Ge2Ir4Sr (P4_2/mnm), element: Ge by r2SCAN -> Ge EFG Vzz 6.38 10²¹ V/m², ηQ(Ge) 0.05, quadrupole coupling of ⁷³Ge 30.25 MHz, frequency of ⁷³Ge's highest NQR line 5.04 MHz
K2Te2Zn (Ibam) by r2SCAN -> high-frequency dielectric constant 4.54
Ge2SeS (Pmc21) by strained cells' stresses (r²SCAN+rVV10) -> longitudinal elastic modulus (AMSET input) 59 GPa
Bi3AsTe6 (R3m) by rev-vdW-DF2 -> ΔEf -0.2 eV/atom
F6GeNi (R-3) by HSE06 -> theoretical band gap Eg 6.4 eV
SrMo5O8 (P21/c) by r2SCAN -> net magnetic moment μ 0.0 μB per atom
CaCoO6Si2 (C2/c) by r²SCAN+U -> crystallographic density Dx 3.75 g cm⁻³, energy relative to competing phases -9 meV/atom
NaNi4P2 (P4_2/mnm) by r2SCAN -> modulus of rigidity (G) 70 GPa, elastic modulus (E) 184 GPa
Zn2SiS4 (I-42m) by r²SCANh -> mean atomic volume 21 Å³/atom
Fe2S4Sn (Pnma), element: Fe by r²SCAN+U+V -> average linear-response Hubbard U (r2SCAN) 6.10 eV, average intersite interaction V with the ligands from r2SCAN linear-response theory 0.40 eV
BaPbRh (Pnma), (101) slab by r²SCAN+rVV10 -> surface energy σ 0.7 J/m2
Al2InSb3 (Cc) by r²SCANh (remark: without LO-TO splitting) -> highest Γ-point phonon frequency 320 cm^-1